Calculated properties

* orthorhombic Pt6Pd5W (No. 71): DFT (r2SCAN) DOS at the Fermi level (SOC included) 1.03 per eV per atom
* tetragonal GaFe4Ti5 (No. 123): DFT (r2SCAN) average interband contribution to Im(ε) in the 800–2500 nm range 36
* tetragonal Sn3Pt4ScLa2 (No. 115): DFT (r2SCAN) shortest Pt–Sn distance 2.60 angstrom, shortest Sc–Pt distance 2.71 angstrom, shortest La–Pt distance 3.42 angstrom
* C15H21N2P (P-1): r2SCAN+rVV10 number of 2p electrons per carbon atom in filled states 3.0, normalized first moment of the occupied C 2p projected density of states about the VBM -5.12 eV, number of 1s electrons per hydrogen atom in filled states 0.6, normalized first moment of the occupied H 1s projected density of states about the VBM -6.05 eV, number of 3p electrons per phosphorus atom in filled states 1.8, normalized first moment of the occupied P 3p projected density of states about the VBM -5.64 eV
* rhombohedral Ir8La3Sr (No. 160): DFT (r2SCAN) bare intraband plasma frequency ħω_p 2.73 eV, minimum Drude plasma frequency over polarization directions 2.63 eV, lowest plasmon energy 12.68 eV, plasmonic quality factor −ε1/ε2 at 633 nm 0.38, solar absorptivity of the opaque material 34 %, luminous transmittance T_lum for a 10 nm thin film 19 %
* monoclinic Ag5Ni2La4 (No. 10): DFT (r2SCAN) spectral width of the indefinite-permittivity range 0.00 eV, average interband contribution to Im(ε) in the 800–2500 nm range 37
* monoclinic Pt4Pd3Fe2 (No. 12): DFT (r2SCAN) density of states at the Fermi level 0.71 per eV per atom
* tetragonal RuFeCa2B2 (No. 115): r2SCAN+rVV10 C11 129 GPa, C12 21.0 GPa, C13 14.6 GPa, C33 69.2 GPa, C44 20.4 GPa, C66 70.5 GPa
* SrSnGe (P3m1): DFT (r2SCAN) number of 5s electrons per tin atom in filled states 1.5, tin 5s band centre (filled states only, Fermi level at zero) -7.96 eV, number of 5p electrons per tin atom in filled states 2.9, tin 5p band centre (filled states only, Fermi level at zero) -3.25 eV, number of 4s electrons per germanium atom in filled states 1.5, germanium 4s band centre (filled states only, Fermi level at zero) -9.07 eV
* monoclinic MnMgTlCl5 (No. 15): r2SCAN+U+rVV10 shifted to the HSE06 gap photon energy hν at the 1 per micron onset of direct absorption 5.39 eV, theoretical absorption onset energy minus bandgap 0.15 eV, photon energy hν at the 10 per micron onset of direct absorption 5.72 eV, absorption coefficient at 589 nm from direct transitions 0.00 per μm, theoretical maximum power conversion efficiency of a 0.5 μm thick solar cell from direct absorption 0.0 %
* orthorhombic InPt2Sr2 (No. 71): DFT (r2SCAN) shortest Pt–In distance 2.75 angstrom, shortest Sr–Pt distance 3.24 angstrom
* rhombohedral Co2Ti3WP6O24 (No. 146): hybrid DFT (HSE06) largest sphere-integrated Co moment magnitude 2.70 μB, largest sphere-integrated W moment magnitude 1.35 μB, largest sphere-integrated Ti moment magnitude 0.67 μB
* trigonal TiCrAsO6 (No. 163): hybrid DFT (HSE06) largest sphere-integrated Cr moment magnitude 2.52 μB
* rhombohedral AlScF6 (No. 148): DFT (r2SCAN) C11 66.8 GPa, C12 -35.9 GPa, C13 18.0 GPa, C33 104 GPa, C44 52.3 GPa, C14 -25.4 GPa
* Mo2Mn21C6 (Fm-3m): DFT (r2SCAN) spontaneous magnetization 0.57 T, spin polarization P at the Fermi energy 18 %
* rhombohedral CrCo3Cs2F12 (No. 166): hybrid DFT (HSE06) theoretical band gap 0.00 eV
* monoclinic SnAu2Ba2 (No. 15): DFT (r2SCAN) number of 5p electrons per barium atom in filled states 6.0, barium 5p band centre (filled states only, Fermi level at zero) -14.17 eV, number of 5d electrons per gold atom in filled states 9.8, gold 5d band centre (filled states only, Fermi level at zero) -4.59 eV, number of 5s electrons per tin atom in filled states 1.7, tin 5s band centre (filled states only, Fermi level at zero) -7.07 eV
* tetragonal GaCu2Rh5B2 (No. 127): DFT (r2SCAN) enthalpy of formation -0.32 eV per atom
* tetragonal ZnPt2PdMg2Sc2 (No. 115): DFT (r2SCAN) (remark: metallic, and in good metals electrons carry most of the heat) bulk modulus divided by modulus of rigidity 2.89, longitudinal speed of sound 4.41 km s⁻¹, shear sound velocity 2.15 km s⁻¹, average speed of sound 2.41 km s⁻¹, θ_Debye 280 K, lower limit of lattice thermal conductivity 0.74 W/(m K)
* monoclinic BiLa6As2Te3 (No. 12): r2SCAN+rVV10 density of states at the Fermi level 0.41 per eV per atom
* tetragonal Ir5Mg3B2 (No. 127): DFT (r2SCAN) spectral width of the indefinite-permittivity range 0.00 eV, average interband contribution to Im(ε) in the 800–2500 nm range 25
* rhombohedral Au3Pd3Y (No. 148): DFT (r2SCAN) density of states at the Fermi level 0.38 per eV per atom
* Sr5Rh14B10 (Fmmm): DFT (r2SCAN) number of 4d electrons per rhodium atom in filled states 8.3, rhodium 4d band centre (filled states only, Fermi level at zero) -3.16 eV, number of 2p electrons per boron atom in filled states 2.4, boron 2p band centre (filled states only, Fermi level at zero) -4.10 eV
* monoclinic Pd16B3 (No. 15): DFT (r2SCAN) shortest Pd–B distance 2.03 angstrom